First-principles data

compound & case & functional & remark & result \\
\hline
O vacancy near the interface of SiO2 on both polar faces of 4H-SiC & 4.0 Å into a-SiO2 from interface 1 (a-SiO2 on Si-face (0001) 4H-SiC), 2 Si neighbors & DFT-HSE06 & one site in one model & net magnetic moment (spin only) in charge state +1 1 Bohr magnetons; smallest Si-Si interatomic distance across the vacant site (charge state +1) 3.08 Å; Hirshfeld spin moment of the Si atom carrying the most spin, charge state +1 0.68 Bohr magnetons \\
near-interface Mg_Ga with added H in a-SiO2/a-InGaZnO4 (model 2) & in the amorphous InGaZnO4, 3.9 Å away from interface 1 & DFT-HSE06 & one site in one model & net magnetic moment (spin only) in charge state 0 0.00 Bohr magnetons \\
an O vacancy with added H near the interface of amorphous Al2O3 on amorphous InGaZnO4 & 1.5 Å into the amorphous InGaZnO4 from interface 1 & DFT-HSE06 & one site in one model & net magnetic moment (spin only) in charge state +1 0.00 Bohr magnetons; minimum bond length at the H atom (H–Ga bond), charge state +1 1.608 Å; q_IAO(H), charge state +1 -0.20 e \\
a Si vacancy near the interface of SiO2 on Si(001) under 1.5% biaxial tension & 7.6 Å into the Si from interface 1, at a site bonded to 4 Si & DFT-HSE06 & one site in one model & net magnetic moment (spin only) in charge state -1 1 Bohr magnetons; smallest Si-Si interatomic distance across the vacant site (charge state -1) 2.74 Å; Hirshfeld spin moment of the Si atom carrying the most spin, charge state -1 0.47 Bohr magnetons \\
interstitial O near the interface of amorphous HfO2 on amorphous InGaZnO4 & 0.5 Å into the amorphous HfO2 from interface 1, bonded to 1 O + 1 Zn at charge +2, bonded to 1 Hf + 1 In + 1 Zn at charge -2 & DFT-HSE06 & one site in one model & net magnetic moment (spin only) in charge state 0 0.00 Bohr magnetons; O–O bond length, the shortest bond of the O atom, in charge state 0 1.455 Å; q_IAO(O), charge state 0 -0.54 e \\
near-interfacial V_O defect with one F atom added, a-HfO2 on a-In3GaZn2O8 & in the amorphous In3GaZn2O8, 2.9 Å away from interface 1 & DFT-HSE06 & one site in one model & net magnetic moment (spin only) in charge state +1 0.00 Bohr magnetons; minimum bond length at the F atom (F–In bond), charge state +1 2.133 Å; q_IAO(F), charge state +1 -0.49 e \\
Sb_Sn substitutional impurity in free-standing monolayer SnSe with a puckered honeycomb lattice & - & DFT-HSE06 & such sites, shapes and spins missed their lab check & net spin polarization N_↑ − N_↓ in the +1 charge state 0.0 Bohr magnetons; shortest Sb–Se bond length, charge state +1 2.56 Å; Bader charge on Sb (q = +1) 1.01 e; net spin polarization N_↑ − N_↓ in the 0 charge state 1 Bohr magnetons; shortest Sb–Se bond length, charge state 0 2.56 Å; Bader charge on Sb (q = 0) 0.73 e \\
oxygen vacancy near the a-Al2O3/a-InGaZn4O7 interface & a-InGaZn4O7 side, 6.7 Å from interface 2, local coordination 1 Ga + 1 In + 1 Zn & DFT-HSE06 & one site in one model & net magnetic moment (spin only) in charge state +1 1 Bohr magnetons; shortest Ga-Zn distance across the vacancy in charge state +1 3.19 Å; Hirshfeld spin moment of the In atom carrying the most spin, charge state +1 0.36 Bohr magnetons \\